Calculated properties

Crystal & Space group & Case & Functional & Remark & Result \\
\hline
Gd-doped polar orthorhombic Hf$_{0.5}$Zr$_{0.5}$O$_{2}$ (Pca2₁) with Gd on 12.5% of cation sites and charge-compensating vacancies on 3.12% of O sites & - & stress-free, one quasi-random Hf14Zr14Gd4O62 cell, lowest unconstrained path found for polarization reversal in 32 formula units & HSE06 on r2SCAN+rVV10 geometries & 4f levels left out & calculated bandgap (at the transition state) 4.97 eV \\
bimolecular gas-phase exchange NbBr$_{5}$ + BH$_{3}$ → NbHBr$_{4}$ + BH$_{2}$Br & - & - & ωB97X-D3(BJ) & - & newly formed Nb–H bond distance in product 1 1.69 Å; Mayer bond order (MBO) of the newly formed Nb–H bond in the first product 0.94; partial atomic charge (Hirshfeld) on Nb in product 1 0.59 e; length of the newly formed B–Br bond in the second product 1.89 Å; Mayer bond index for the B-Br bond formed in the second product 1.34; B Hirshfeld charge (product 2) 0.15 e \\
NiAl(110) with 1.1 F per nm² on its terrace & - & etch step *Al + *F → AlF(g) (the Al is an adatom, and takes F from the terrace), 0.92 nm² cell & rev-vdW-DF2//r2SCAN+rVV10 & not checked against measurements; another form of the site takes a further ligand with no barrier & reaction energy to the separated products 0.85 eV; reaction energy with the adsorbed products as the final state -1.28 eV \\
amorphous gallium zinc oxide (Ga:Zn = 1:1 in atomic ratio) with interstitial hydrogen & - & 162-atom sample no. 1, Fermi level at the conduction band minimum, against ½H2 & DFT-HSE06 & a learned potential made the glass; not checked against measurements; includes a lasting rearrangement of the glass & formation energy of the charge -1 defect at its most stable site as an OH group with two electrons trapped alongside -0.03 eV \\
4H-carborundum & - & C vacancy, 4H polytype, charge +1, spin 1/2, on the quasi-cubic site of C, about Cs symmetry, nucleus: Si with 3 C at 1.85 to 1.90 Å, with the most spin & DFT-HSE06 & the isotropic part lacks core polarization & smallest-magnitude principal value of the ²⁹Si hyperfine tensor -128 MHz; middle principal silicon-29 HFC value by magnitude -130 MHz; largest-magnitude principal value of the ²⁹Si hyperfine tensor -193 MHz \\
the gas-phase reaction WOCl4(py) → WOCl4 + pyridine & - & py: pyridine & a collision-limit estimate on ωB97M-V//PBE0-D3(BJ) & not checked against measurements & upper-limit estimate of log10(k$_{∞}$ / s⁻¹) at T = 200 °C 7.9; upper-limit estimate of log10(k$_{∞}$ / s⁻¹) at T = 300 °C 9.8; upper-limit estimate of log10(k$_{∞}$ / s⁻¹) at T = 400 °C 11.1 \\
isolated slab with 6 metal-atom layers built from bulk P42/nmc Hf$_{0.5}$Zr$_{0.5}$O$_{2}$ in the (110) orientation & - & indexed on a 3.6 × 3.6 × 5.2 Å cell, Hf and Zr in alternate planes, with 2 NH3 taken up on each face per 26 Å² cell & LDA on r2SCAN+rVV10 geometries & not checked against measurements; it may have no barrier to the lower form; only metastable & surface energy per unit area (mean of both faces, relative to the crystal and free NH3 at 0 K) 0.49 J/m2; E$_{form}$ from bulk monoclinic P21/c and free molecular NH$_{3}$ at 0 K 219.5 meV per cation; integral adsorption energy per NH$_{3}$, starting from the uncovered film (negative for exothermic uptake) -1.387 eV \\
Cp adsorbates on NbSi$_{2}$(10$\bar{1}$2) with Si termination & - & 2.05 nm² cell & r2SCAN+rVV10//rev-vdW-DF2 & not checked against measurements & average formation energy per adsorbate at a coverage of 0.5 nm⁻², relative to gas-phase CH$_{4}$ and H$_{2}$ 5.71 eV; average formation energy per adsorbate at a coverage of 1.0 nm⁻², relative to gas-phase CH$_{4}$ and H$_{2}$ 5.73 eV; average formation energy per adsorbate at a coverage of 1.5 nm⁻², relative to gas-phase CH$_{4}$ and H$_{2}$ 5.88 eV; average formation energy per adsorbate at a coverage of 2.0 nm⁻², relative to gas-phase CH$_{4}$ and H$_{2}$ 5.94 eV; average formation energy per adsorbate at a coverage of 2.4 nm⁻², relative to gas-phase CH$_{4}$ and H$_{2}$ 6.02 eV; average formation energy per adsorbate at a coverage of 3.4 nm⁻², relative to gas-phase CH$_{4}$ and H$_{2}$ 6.11 eV \\
polar orthorhombic (Pca21) HfO2 with B on 6.25% of the cation sites and compensating vacancies on 1.56% of the O sites & - & stress-free, one quasi-random Hf30B2O63 cell, single domain, axis 1 the long one and 3 along the polarization as counted from fluorite & DFT-PBEsol & not checked against measurements & elastic stiffness constant C$_{44}$ 78 GPa; elastic stiffness constant C$_{55}$ 71 GPa; elastic stiffness constant C$_{66}$ 108 GPa \\
Cu2O(100) with 5.6 bridging OH per nm² (a model of copper's native oxide) & - & reaction Ru(tmm)(CO)3 → Ru(tmm)(CO)2* + CO (Ru(tmm)(CO)3 = tricarbonyl(trimethylenemethane)ruthenium) at a full inhibitor layer of ethanol (bound by EtOH + OH* → C2H5O* + H2O; 5.6 per nm²), less one molecule per cell,, 1.43 nm² cell & r2SCAN+rVV10 & - & transition-state Ru–O distance (reacting atoms) 3.11 Å; transition-state Ru–C distance (reacting atoms) 2.68 Å \\
cubic Sc2O3 & Ia-3 & P on O's site, with the pure elements as reservoirs & r2SCAN with HSE06 band edges & not checked against measurements & midgap formation energy 7.52 eV; most stable charge state with the Fermi level at midgap 1 e \\
splitting of the silicon model compound SiH$_{2}$(OH)-SiF$_{3}$ at the Si-Si bond by the OH⁻ anion in water & - & 3 further explicit waters, etchant at 1 mol/L, associative path & ωB97M-V/C-PCM//B3LYP-D4 & this method missed its lab check & free energy of the pre-reaction complex with respect to the isolated reactants at 25 °C -25.2 kJ/mol; free energy of activation from the separated reactants to the first transition state at 25 °C (Si–O bond formation with 2 hydrogen transfers) 13.3 kJ/mol; Gibbs free energy at 25 °C of adduct intermediate Int1 referenced to the infinitely separated reactants -38.5 kJ/mol; free energy of the Si–Si cleavage transition state TS2 at 25 °C relative to the reactants at infinite separation -35.1 kJ/mol; ΔG of the second intermediate vs. separated reactants (bond broken, new group bound to the center, 25 °C) -77.3 kJ/mol; Gibbs energy of the third transition state relative to the separated reactants (2 Si-O bonds form and H transfer, 25 °C) -24.5 kJ/mol \\
reaction Ti(C6H6)* → Ti(cyclo[CCHCHCHCHCH])* + H* on Si-terminated TiSi(210) (axes b < c < a) & - & - & harmonic transition-state theory on RPBE//rev-vdW-DF2 & the barrier may be too low, as DFT didn't follow the whole path & log10 k$_{f}$(200 °C) in s⁻¹ 1.8; log10 k$_{f}$(300 °C) in s⁻¹ 3.7; log10 k$_{f}$(400 °C) in s⁻¹ 5.1; 300 °C reverse rate constant per site at unit coverages, log10(k/s⁻¹) 6.1 \\
non-crystalline InGaZnO$_{4}$ & - & Zn atom (bonded to 4 O; 3.97 Å from the defect) at an O vacancy holding two H (charge +2; as one H on metal and a hydroxyl; the missing O was bonded to 1 In, 1 Ga and 1 Zn; nearest metals Zn at 1.9 Å, Ga at 2.0 Å, In at 2.5 Å, Ga at 2.7 Å and Ga at 3.1 Å) & DFT-r2SCAN & not checked against measurements; a learned potential made the glass; without the cell's charged background, about 0.2 eV higher per unit of positive charge; with the core hole its sign may differ & initial-state Zn 1s core-level binding energy shift relative to the Zn average in the defect-free film 0.07 eV; Zn 1s BE shift (initial state only, same atom, defective minus pristine) 0.06 eV \\
SiH/W(110) & - & 1.14 nm² cell & RPBE//rev-vdW-DF2 & - & average formation energy per adsorbate at a coverage of 14.1 nm⁻², relative to gas-phase SiH$_{4}$ and H$_{2}$ -0.69 eV \\
amorphous TiO2 with 4.1 OH per nm² & - & bis(cyclopentadienyl)dihydridomolybdenum adsorbed, 1.46 nm² cell & transition-state theory on HSE06-D3(BJ)//r2SCAN+rVV10 & not checked against measurements; one patch of a glass that a learned potential made & Arrhenius activation energy E$_{a}$,des for desorption of the intact molecule, T = 250 °C 1.47 eV; log10(k$_{des}$/s⁻¹) for molecular desorption at 150 °C -0.3; log10(k$_{des}$/s⁻¹) for molecular desorption at 250 °C 3.1; log10(k$_{des}$/s⁻¹) for molecular desorption at 350 °C 5.4; log10(k$_{des}$/s⁻¹) for molecular desorption at 450 °C 7.0 \\
gaseous Y(SiH3)Cl2 & - & - & ωB97X-D3(BJ) & - & net dipole moment 0.87 D \\
non-crystalline In–Ga–Zn oxide with [In]:[Ga]:[Zn] = 2:1:1 & - & In atom (bonded to 5 O and 1 H; to 6 O without the defect; 2.11 Å from the defect) at an O vacancy holding one H (charge +1; as H on metal; the missing O was bonded to 2 In, 1 Ga and 1 Zn; nearest metals In at 2.1 Å, Zn at 2.2 Å, In at 2.2 Å, Ga at 2.5 Å and Zn at 3.0 Å) & DFT-r2SCAN & not checked against measurements; a learned potential made the glass; without the cell's charged background, about 0.2 eV higher per unit of positive charge; with the core hole its sign may differ & initial-state In 1s core-level binding energy shift relative to the In average in the defect-free film 0.01 eV; In 1s BE shift (initial state only, same atom, defective minus pristine) 0.38 eV \\
Si(100)-(2×1):H with one H per dimer atom & - & reaction MoOCl4 → MoOCl3* + Cl* (opening one of the surface's Si-Si bonds), 1.18 nm² cell & optB88-vdW//r2SCAN+rVV10 & not checked against measurements; the path was followed in a higher electronic state & ΔE, separated reactants → adsorbed products -1.38 eV \\
electron-induced heterolytic cleavage WH$_{2}$F$_{4}$ → WH$_{2}$F$_{3}$⁺ + F⁻ in the gas phase & - & - & CCSD(T)//ωB97X-D3(BJ) & not checked against measurements & thermochemical threshold at 0 K 10.09 eV \\
the aqueous cleavage of the Hf-O bond of Hf(OH)3-OSi(OH)3 (a cluster model of a silicate of Hf) by HF & - & 3 further explicit waters, etchant at 1 mol/L, a path on which the metal first binds the new group & ωB97M-V/C-PCM//B3LYP-D4 & this method missed its lab check; the metal has fewer neighbors than in many solids, so may react far more easily than its film; the metal may hold too few waters; ωB97M-V's barriers on metals are below measured ones; forms with a further bridge, which can be much lower, were left out & overall free-energy barrier ΔG‡ (25 °C, largest climb from the reactants or any earlier minimum) 74.7 kJ/mol; log10 of the Eyring rate constant per bond (s⁻¹) at 25 °C and 1 M etchant -0.3 \\
OH-terminated amorphous SiO$_{2}$ (4.1 OH nm⁻²) & - & bis(tert-butylimido)bis(dimethylamido)molybdenum adsorbed on a full inhibitor layer of (dimethylamino)trimethylsilane (bound by SiMe3(NMe2) + H* → SiC3H9* + C2H7N; 2.8 per nm²), 1.45 nm² cell, gas at 10 Pa & transition-state theory on r2SCAN+rVV10 & not checked against measurements; one patch of a glass that a learned potential made; the slab has a lower form; with estimated vibrations & log10 of the equilibrium site occupancy (fraction of sites) by the intact molecule at 250 °C, neglecting reactions -10.3 \\
the gas-phase dissociation SiMe2Cl → SiMe2 + Cl & - & - & B2GP-PLYP-D3(BJ)//ωB97X-D3(BJ) & not checked against measurements & bond dissociation energy D_0 3.82 eV \\
interstitial oxygen in the asymmetric Σ75 52.2° grain boundary (3 $\bar{4}$ 0)/(2 $\bar{1}$1 10) of body-centred cubic molybdenum & - & site ranked 119 of 142 from the most stable by a learned potential, 0.67 solute atoms per nm² & DFT-r2SCAN & not checked against measurements & solute segregation energy with respect to the most stable solute site in bulk Mo (negative for attraction) -0.77 eV \\
monoclinic hafnium(IV) oxide & - & H–H complex (H$_{i}$–H$_{i}$), net spin 1 μB at charge +1 and 0 μB at charge 0, in a metastable form at charge 0 & DD-r2SCAN & one charge is never the lowest (negative U); a lower electronic state was found; the host also self-traps holes; such values missed their lab check & free-to-bound emission linewidth at 0 K (hole capture in charge state 0) 0.49 eV \\
Be and Si co-doped wurtzite AlN (25% and 25% of cation sites, respectively) & - & stress-free, one quasi-random Al24Be12Si12N48 cell & DFT-HSE06 & this method missed its lab check & calculated bandgap (counting any defect levels) 5.15 eV \\
the second intermediate in the aqueous oxidation of the Ge-Si bond of Ge(SiH3)(OH)2-SiH3 (a cluster model of SiGe) by HO2⁻ & - & 1 further explicit water, etchant at 1 mol/L, multistep oxidation; at this point: with the bond broken and nothing in its place & B3LYP-D4/C-PCM & - & length of the Ge–Si bond to the leaving group 5.857 Å \\
gaseous SiHMe2Cl & - & name: chlorodimethylsilane & PBE0-D3(BJ)//ωB97X-D3(BJ) & not checked against measurements & VIE 10.52 eV; IP_ad 9.94 eV \\
isolated system of one neutral silicon atom and one neutral platinum atom & - & lowest electronic state found, relative to the separate atoms & scalar-relativistic ωB97M-V & not checked against measurements; lacks spin-orbit coupling, which matters here & interatomic potential at 1.5 Å 6.007 eV; interatomic potential at 1.6 Å 1.143 eV; interatomic potential at 1.8 Å -3.653 eV; interatomic potential at 2 Å -4.976 eV \\
tBuNH2 adsorbed on a free monolayer of MoS2 & - & coverage 0.72 per nm², intact & HSE06-D3//r2SCAN+rVV10 & not checked against measurements & energy of adsorption, negative when adsorption is favorable -0.48 eV \\
loss of one Cl atom from adsorbed MoCl$_{3}$ to the surface, forming MoCl$_{2}$* and Cl*, on Si-terminated Mo$_{5}$Si$_{3}$(110) & - & - & optB88-vdW//rev-vdW-DF2 & this method puts whole depositions too far uphill & reaction energy for separately adsorbed reactants and products -0.21 eV \\
silicon-doped HfO$_{2}$, monoclinic P21/c polymorph, 6.25% cation-site doping & - & clamped to the polar phase's (001) plane at -3% biaxial strain, in its own lowest orientation, one quasi-random Hf30Si2O64 cell & r2SCAN+rVV10 & - & mean q$_{B}$(Si) 3.30 e; mean q$_{B}$(Hf) 2.71 e; mean q$_{B}$(O) -1.37 e \\